First-principles data

Calculations on the elementary step *Al(CH3)3Cl + *MoO2Cl → *Al(CH3)2Cl + *MoO2(CH3)Cl on the Mo(321) surface with harmonic transition-state theory on rev-vdW-DF2 (remark: this method missed its lab check on barriers; close to its periodic image, so may depend on the cell's size; the barrier may be far too high, as the path may not begin at the reactant's lowest pose; only an estimate, as no saddle converged) yield a common logarithm of the rate constant of the forward reaction in s⁻¹ per site, at 200 °C and unit coverages of 10.6, a common logarithm of the rate constant of the forward reaction in s⁻¹ per site, at 300 °C and unit coverages of 11.0, a common logarithm of the rate constant of the forward reaction in s⁻¹ per site, at 400 °C and unit coverages of 11.2 and a log10 of the backward rate constant in site⁻¹ s⁻¹ at 300 °C and unit coverages of 4.5.
Calculations on the C11b-phase WSi2 bicrystal boundary of symmetric tilt type, with grain boundary plane (307) and rotation axis [010] with RPBE (remark: not checked against measurements) yield a grain boundary energy of 1.569 J m⁻².
Calculations on the gas-phase reaction SiH3(NiPr2) + HF → SiH3F + HNiPr2 with PBE0-D3(BJ) yield an absolute wavenumber of the transition state's imaginary normal mode of 412 cm⁻¹, a d(F-H) of the breaking bond in the transition state of 1.280 angstrom, a d(Si-N) of the breaking bond in the transition state of 1.842 angstrom, a forming N-H bond length in the transition state of 1.153 angstrom and a forming Si-F bond length in the transition state of 2.280 angstrom.
Calculations on substitutional Sr on the Hf site with a paired O vacancy at the 180° domain boundary on the (010) plane in polar Pca2₁ Hf0.5Zr0.5O2 (with the tetragonal pattern reversed and the polar layers in register, which is locally Pbca, cations ordered in planes that alternate along c, charge 0, defect at (0, 0, 0) and (0.25, -0.25, 0.25) of the non-polar parent's cell, 3-fold O site, one defect per 53 Å² of wall) with PBEsol on r2SCAN+rVV10 geometries (remark: not checked against measurements) yield an E_bind (defect–wall, positive when attractive) of 0.119 eV and a magnitude of the defect energy difference between the two domains of 0.000 eV.
Calculations on the reaction C6H11O* + H2O → C6H12O + OH* at a full inhibitor layer of 3-hexyne (bound by hexyne + H* → C6H11*; 3.0 per nm²) on hydroxylated monoclinic ZrO2(-111), with 4.5 bridging OH per nm² (1.33 nm² cell, gas at 10 Pa) with transition-state theory on ωB97M-V//r2SCAN+rVV10 (remark: r2SCAN+rVV10 missed its lab check on layers' densities and losses; the top comes before the co-reactant splits) yield an Arrhenius Ea of the reaction from the adsorbed state at 250 °C of 1.58 eV, a log10 k_fwd (k_fwd in s⁻¹, adsorbed reactant) at 250 °C of -2.3, a common logarithm of the rate coefficient for the reverse process (per second) at 250 °C of 5.9 and a lg of the reactive collision probability at the surface at 250 °C of -8.3.
With HSE06-D3//r2SCAN+rVV10, we obtain for XeF2/Si(111):H, with each top-layer Si bonded to a single H (coverage 0.87 per nm², reacted: split into Xe (unbound), F (on Si) and HF (with H from the surface, unbound), 2 Xe-F bonds opened) (remark: not checked against measurements; other products may be lower) a reactive chemisorption energy, gas-phase reference (negative = exothermic) of -5.78 eV.
With r2SCAN+rVV10, we obtain for Fe on Zn(0001) in pseudomorphic registry (3 monolayers) an electron work function of 5.09 eV, a shortest adlayer–Zn(substrate) interatomic distance, first adlayer of 2.62 angstrom, an atoms-in-molecules (AIM) charge per atom of the first layer of 0.04 e, an abs(μ_spin) per atom (Hirshfeld, top layer) of 2.91 Bohr magnetons and a d-band center (εd) of the topmost layer relative to EF of -1.06 eV.
With r2SCAN, we obtain for an O atom (bonded to 3 In at 2.04 to 2.09 Å) in a-In–Ga–Zn–O with cation ratio In:Ga:Zn = 1:1:2 (non-defective cell, melt-quench realization 5) (remark: such values missed their lab check; a learned potential made the glass) a ¹⁷O C_Q of 6.11 MHz and a η (EFG) of 0.40.